Computed values

formula & space group & system & theory & remark & result & expt. \\
\hline
Sr2CaAu & No. 62 & (110) face, slab thickness = 9.4 Å & r²SCAN & - & surface energy σ 0.5 J/m^2 & - \\
Zr2AlC & R-3m & - & r²SCAN & - & average DOS within approximately ±0.2 eV of the Fermi level 0.301 states/eV per atom; ⟨vF⟩ 5.282 10⁵ m/s & - \\
Mn2FeGa & F-43m & - & GGA-PBEsol & doubtful & atomic volume 11 Å3/atom & - \\
sodium niobate & No. 161 & - & HSE06 & - & calculated maximum gap around the Fermi energy 4.297 eV; calculated energy separation between the highest filled and lowest empty states 4.297 eV & NaNbO3 (Pbcm): band gap 3.26 eV \\
SrIrSi & No. 198 & (001) face, slab thickness = 6.4 Å & r2SCAN+D3(BJ) & - & WF 3.3 eV & - \\
LaY4Al2 & No. 166 & (11-20) face, slab thickness = 8.0 Å & LDA & doubtful: it includes the strain energy of another functional's geometry & surface energy σ 1.2 J/m^2 & - \\
CoPt3 & No. 47 & Zn incorporated on the Pt sublattice (Zn_Pt) (next to 4 Co and 8 Pt), 8.33% Zn doping & r²SCAN & - & cell length a 2.721 Å; lattice parameter b 3.860 Å; c 5.471 Å; average distance from the impurity site to the 12 nearest atoms 2.724 Å; lattice volume change on a per-atom basis -0.580 % & - \\
RbSc5Se8 & C2/m & - & PET-OMat-S (machine-learned potential) & - & bulk modulus K 38 GPa & - \\